Simulation summary

triclinic Fe1 Sc1 Se3 (P-1, triclinic)
functional: r²SCAN+rVV10
atomic volume: 24.0 Å^3/atom